rhombohedral Al5 As1 P2 Sb2 (#160), (0001) biaxial strain, ε = -2%; HISS+SOC; volume: 23.3 Å3/atom
SnGeSi4 (I-4m2), +3.6% shear strain between [110] and [001]; WC (remark: doubtful: the gap is so narrow that the bands may be crossed or inverted); calculated smallest valence-to-conduction band gap at the same k-point: 0.120 eV
hexagonal Ge2 In3 Rh1 Zr3 (#189); HSEsol+SOC; calculated E_gap: 0.00 eV
CdAg2SnS4 (I-4); HSE; average electron effective mass: 0.17 mₑ
RbLi5H4At2 (C222); DSH; calculated smallest valence-to-conduction band gap at the same k-point: 5.289 eV
hexagonal B4 Hf1 Y1 (#191), 2/2 SL; SCAN; volume: 10.8 Å3/atom
monoclinic As1 Ga1 In5 P1 Sb4 (#8), under uniaxial strain of +1% in the [100] direction; PET-MAD-S 1.6 (machine-learned potential); energy difference ΔE with respect to the unstrained lattice: 0.435 meV atom⁻¹; longitudinal stress in uniaxial tension (+) or compression (−): 0.452 GPa
rhombohedral Au1 Cl1 Rb2 (#160); GGA-PBEsol; wavenumber of the lowest-lying optical phonon at the Brillouin zone centre (negative if imaginary): 51.17 cm⁻¹; mean high-frequency relative permittivity: 3.207; direction-averaged n(0): 1.791; optical birefringence (extraordinary minus ordinary): -0.062
rhombohedral Cu1 F6 Na1 (#166), at p = 1.5 GPa; AM05; wavenumber of the lowest-lying optical phonon at the Brillouin zone centre (negative if imaginary): -47.23 cm⁻¹
Mg6Te5S (Pm); GGA-PBEsol; longitudinal sound velocity v_l (polycrystalline): 3.873 km s⁻¹; speed of sound (shear waves, polycrystal): 1.821 km s⁻¹; θ_D^el: 193.7 K
rhombohedral Hf2 N1 Se1 (#160); HSE; DOS within ~0.2 eV of E_F: 0.477 states/eV per atom; average Fermi velocity: 5.436 10⁵ m/s
orthorhombic Ag4 In3 La2 Zn1 (#38), strained +2.25% in shear between [100] and [010]; GGA-PBEsol (remark: doubtful); DOS within ~0.2 eV of E_F: 0.654 states/eV per atom
FrLiMgTeSe (C2221); GGA-PBEsol; total (electronic + ionic) dielectric constant: 9.3
tetragonal Ge1 Mo1 Y1 (#129), lattice fixed to that of YTaGe; WC; magnetization M: 0.04 μ_B/atom
rhombohedral Ge3 S2 Se2 Sn1 (#160), (0001) biaxial strain, ε = -1%; SG4; energy difference ΔE with respect to the unstrained lattice: 1.464 meV atom⁻¹; average in-plane stress (tensile positive): -1.038 GPa
tetragonal Ag1 O4 V1 Zn1 (#82), (100) biaxial strain, ε = +0.8%; GGA-PBEsol; volume: 15.0 Å3/atom
tetragonal Ge1 Hf2 (#140); PET-MAD-S 1.6 (machine-learned potential); volume: 19.1 Å3/atom
rhombohedral Ti1 Zr4 (#166); PET-OMat-S (machine-learned potential) (remark: without LO-TO splitting); highest-frequency Γ mode without LO–TO splitting: 164 cm⁻¹
Sr3Hf2PbO9 (P-3m1); r²SCAN (remark: without LO-TO splitting); highest-frequency Γ mode without LO–TO splitting: 845 cm⁻¹
monoclinic O2 S1 Se1 Sn1 Sr2 (#8); SevenNet-l3i5 (machine-learned potential); G_Hill: 20.81 GPa; Young's modulus (Voigt–Reuss–Hill average): 54.36 GPa; highest phonon frequency at q = 0 for the cell used in the calculation: 542.6 cm⁻¹; ΔE_mix vs. C2/m Sr2SnO2S2 and C2/m Sr2SnO2Se2: 4.467 meV atom⁻¹; Poisson's ratio (Voigt–Reuss–Hill average): 0.306; longitudinal sound velocity v_l (polycrystalline): 3.916 km s⁻¹
SrCoCu2O4 (P4/mmm); optB88-vdW+U; DOS within ~0.4 eV of E_F: 0.246 states/eV per atom; spin polarization around the Fermi energy: 43.68 %; maximum atom-resolved spin moment: 2.378 μ_B
hexagonal Al3 Ca3 Cu1 Sn2 (#189); GGA-PBEsol; elastic constant C33: 111.7 GPa; elastic constant C44: 54.30 GPa; Poisson's ratio (Voigt–Reuss–Hill average): 0.211; longitudinal sound velocity v_l (polycrystalline): 5.155 km s⁻¹; speed of sound (shear waves, polycrystal): 3.120 km s⁻¹; θ_D^el: 365.9 K
tetragonal In1 Na1 O4 Si1 (#82); r²SCAN (remark: doubtful); hole effective mass (harmonic mean over directions): 5.184 mₑ
cubic Al1 O6 Sc1 Sr2 (#225); GGA-PBEsol (remark: without LO-TO splitting); highest-frequency Γ mode without LO–TO splitting: 724 cm⁻¹